DFT results

Within r2SCAN, hexagonal La2Ru12P7 (space group No. 174) is found to have a V/N of 15 Å^3/atom.

Within r2SCAN, orthorhombic Ho4Ga3Ge (space group No. 25) is found to have a V/N of 23 Å^3/atom.

Within HSE06, trigonal Er2CI2 (space group No. 164) is found to have a V/N of 29 Å^3/atom.

orthorhombic HoZr2Pb (space group No. 63) was studied in r2SCAN, where its V/N equals 26 Å^3/atom.